Q: What does LDA give for a neutral Zr vacancy (next to 1 La and 11 Zr) in LaZr8 (I4/mmm) (27-atom cell)?
A: The N(E) within ~0.4 eV of E_F is 1.374 states/eV per atom.

Q: What does LDA give for the Pb_Ti defect in tetragonal dititanium carbide (I41/amd) (1 in 16)?
A: The N(E) within ~0.4 eV of E_F is 0.608 states/eV per atom.

Task: estimate the MS2 result for ZrTaSe2Te2 (P-3m1).
Answer: N(E) within ~0.4 eV of E_F 0.388 states/eV per atom

Task: estimate the r2SCAN result for the Cu_Co defect (site 3 of 3) in monoclinic FeCo3B4 (Pm) (8.33% Cu).
Answer: N(E) within ~0.4 eV of E_F 0.369 states/eV per atom, electron spin polarization in an energy window around E_F -15.34 %, total magnetization of the cell 3.625 Bohr magnetons and maximum local spin moment 1.668 Bohr magnetons